{"formula": "Au at the Σ13 (510)[001] STGB in bcc Mo", "case": "substituting on the most open Mo site, one solute atom per 0.76 nm²", "xc": "r2SCAN", "remark": "this method missed its lab check", "segregation energy ΔE_seg from a bulk Mo substitutional site (negative if bound) [eV]": -1.32}